Crystal; Symmetry; Functional; Result
tetragonal Cu1 Mg4 Rh1; No. 97; r2SCAN; ρλ product along the least favorable axis 40.7 ×10⁻¹⁶ Ω m²
hexagonal Al3 Sr1; No. 194; r2SCAN; ρλ product along the least favorable axis 21.9 ×10⁻¹⁶ Ω m²
orthorhombic CmRhIr; No. 74; r2SCAN; "ρλ product along the least favorable axis 21.6 ×10⁻¹⁶ Ω m²; transport spin polarization -32 %"
Mg2Rh4AlSn; P4/mmm; r2SCAN; ρλ product along the least favorable axis 21.4 ×10⁻¹⁶ Ω m²
hexagonal In3 Rh9 Si2 Y3; No. 189; r2SCAN; ρλ product along the least favorable axis 35.6 ×10⁻¹⁶ Ω m²
orthorhombic Ca1 Co1 Si3; No. 65; r2SCAN; ρλ product along the least favorable axis 24.7 ×10⁻¹⁶ Ω m²
monoclinic P4 Pd4 Ti2 Zr1; No. 6; r2SCAN; ρλ product along the least favorable axis 178 ×10⁻¹⁶ Ω m²
hexagonal Ca6 Ir1 Sb2; No. 189; r²SCAN+rVV10; ρλ product along the least favorable axis 105 ×10⁻¹⁶ Ω m²
tetragonal Al4 Cu1; No. 87; r2SCAN; ρλ product along the least favorable axis 7.70 ×10⁻¹⁶ Ω m²
LaPd3Sn2; C2/m; r2SCAN; ρλ product along the least favorable axis 32.1 ×10⁻¹⁶ Ω m²
tetragonal Co5 Sc2 Si2 Ti1; No. 127; r2SCAN; "ρλ product along the least favorable axis 49.8 ×10⁻¹⁶ Ω m²; transport spin polarization 100 %"
tetragonal Al6 Cu1 La2 Zn1; No. 99; r2SCAN; ρλ product along the least favorable axis 57.0 ×10⁻¹⁶ Ω m²